r2SCAN + a Boltzmann size-effect model run on Mg [No. 139], J ∥ [100] on (001), single crystal, Fuchs-Sondheimer-type diffuse surfaces with p = 0 (remark: in this method it relaxed into a higher symmetry; the lattice has imaginary phonons at 295 K in one or more functionals) finished: 295 K resistivity of a 5 nm-thick film = 9.99 uOhm cm, 295 K resistivity of a 10 nm-thick film = 7.11 uOhm cm, 295 K resistivity of a 20 nm-thick film = 5.33 uOhm cm
harmonic transition-state theory on rev-vdW-DF2 run on the reaction RhCl(CO)2* → RhCl(CO)* + CO* on Rh(111) precovered with 4.0 NH per nm², 1.01 nm² cell (remark: this method missed its lab check on clean surfaces' barriers; the barrier may be too high, as the path starts above the reactants' lowest state; the layer rearranges into a higher form than its reference, and a lower one may exist; the saddle is mainly another motion than the bond's breaking; may be too fast, as any rise to the separated fragments isn't counted) finished: log10 k_fwd (s⁻¹) at 200 °C = 8.6, log10 k_fwd (s⁻¹) at 300 °C = 9.4, log10 k_fwd (s⁻¹) at 400 °C = 9.9, log10 of the reactive sticking probability at 300 °C, assuming no blocking by the layer = 0.0
transition-state theory on rev-vdW-DF2//r2SCAN+rVV10 run on amorphous SiO2 surface with 1.4 free OH/nm², etch step (*O)3SiF + HF(g) → (*O)2SiF2 + *OH (HF breaking the Si-O back bond, with a neighbouring group of the surface as the proton's relay), cleavage of the 1.62 Å bond of the Si initially coordinated by F at 1.58 Å and O at 1.62, 1.64 and 1.66 Å, cell area 1.45 nm² (remark: r2SCAN+rVV10 missed its lab check on barriers; one patch of a glass that a learned potential made; one site of one small amorphous model; the surface is metastable, as it has a lower form) finished: log10 of the elementary-step rate per free surface site in s⁻¹ from the gas at p = 1 Torr and T = 25 °C = -17.6, log10 of the elementary-step rate per free surface site in s⁻¹ from the gas at p = 1 Torr and T = 250 °C = -9.0, log10 of the elementary-step rate per free surface site in s⁻¹ from the gas at p = 1 Torr and T = 600 °C = -4.3, log10 of the elementary-step rate constant in s⁻¹ from the adsorbed state at T = 25 °C = -13.7, log10 of the elementary-step rate constant in s⁻¹ from the adsorbed state at T = 250 °C = -2.7, log10 of the elementary-step rate constant in s⁻¹ from the adsorbed state at T = 600 °C = 3.1
RPBE//rev-vdW-DF2 run on reaction Ti(N(CH3)2)Cp(NH)* → Ti(N(CH3)2)CpN* + H* on N/Ti-terminated TiN(100) finished: activation energy (Ea) relative to the adsorbed reactant state = 1.61 eV
ωB97X-D3(BJ) run on gaseous AlCl3(NHMe2), name: trichloro(dimethylamine)aluminium finished: centre-to-ligand Al–Cl distance = 2.114 angstrom, d(Al–N) = 1.987 angstrom, smallest ∠(Cl–Al–Cl) = 114 °, maximum bond angle θ(Cl-Al-Cl) = 116 °, Cl-Al-N bond angle (min.) = 102 °, maximum bond angle θ(Cl-Al-N) = 103 °
HSE06 (partly with r2SCAN force constants) + T-matrix and Boltzmann transport run on 4H-SiC [No. 186], Co(Si), 4H polytype, hexagonal silicon site, q = -2, 3 unpaired spins, without phonon-carrier scattering, defect density 1e20 cm⁻³ (remark: the same calculation in r2SCAN missed its lab check on dopants that give free carriers; the defect's scattering is probably a little low; leaves out scattering by the defect's spin or reorientation; from a small supercell, whose images affect the defect strongly) finished: phonon thermal conductivity normal to the c-axis at room temperature = 233 W/m-K, κL ∥ c at room temperature = 206 W/m-K
r2SCAN+rVV10 run on 2H-WSe2 [No. 194], In(W) (remark: the spin is unsure) finished: unpaired electron count at charge 0 = 1, unpaired electron count at charge -2 = 1, local magnetic moment on the In atom in charge state 0, within its PAW sphere = 0.00 μ_B, local magnetic moment on the In atom in charge state -2, within its PAW sphere = 0.00 μ_B
HSE06 + transition-state theory with r2SCAN prefactors run on O-vacancy defect in a-In-Ga-Zn-O of metal composition In:Ga:Zn = 2:3:1 (atomic), structure 8, 174 atoms per cell (remark: a learned potential made the glass; not checked against measurements; corrected for the glass's own relaxation) finished: log10 of the effective defect diffusivity in cm²/s at 100 °C, Fermi level at the conduction band minimum, including trapping at charge 0 = -16.6, log10 of the effective defect diffusivity in cm²/s at 200 °C, Fermi level at the conduction band minimum, including trapping at charge 0 = -13.5, log10 of the effective defect diffusivity in cm²/s at 300 °C, Fermi level at the conduction band minimum, including trapping at charge 0 = -11.5, log10 of the effective defect diffusivity in cm²/s at 400 °C, Fermi level at the conduction band minimum, including trapping at charge 0 = -10.2
HSE06-D3(BJ)//r2SCAN+rVV10 run on pristine CaO(100) surface, reaction Ca* + WF6(g) → [1 W in Ca's place, with 4 F adsorbed]* + CaF2(g) at a top Ca atom (originally bonded to 5 O), cell area 1.37 nm² (remark: not checked against measurements) finished: conversion reaction energy = -3.84 eV
DFT-HSE06 run on wurtzite AlN, Ca(Al), ground-state configuration in each charge state (remark: not checked against measurements) finished: relaxation volume at charge -1, Fermi level at the top of the valence band = 12.7 Å^3, defect relaxation volume in charge state -1 at EF = E_CBM = 5.7 Å^3, biaxial strain coefficient of the formation energy ((001) plane, tensile strain positive) in charge state -1, Fermi energy at the valence-band maximum = -396 meV/%, strain coefficient of the formation energy for uniaxial stress along [100], tension positive, charge state q = -1, EF = VBM = -141 meV/%
HSE06 (partly with r2SCAN force constants) + T-matrix and Boltzmann transport run on zinc blende Ge0.5Si0.5, Zr(Ge), ordered structure, neutral charge state, off-center Zr (remark: the same calculation in r2SCAN missed its lab check; from a small supercell, whose images affect the defect strongly; the real, disordered material conducts heat much less well) finished: n_defect for a 10% reduction in κL at room temperature = 2.2e+18 cm^-3, n_defect for a 50% reduction in κL at room temperature = 3.5e+19 cm^-3
ωB97M-V//ωB97X-D3(BJ) run on the gas-phase dissociation MnCl(CO)5⁺ → Mn(CO)5 + Cl⁺ (remark: not checked against measurements; far from the other functionals; the double hybrid and the other functionals disagree; a ground state's spin is unsure) finished: energy change on dissociation at 0 K = 8.14 eV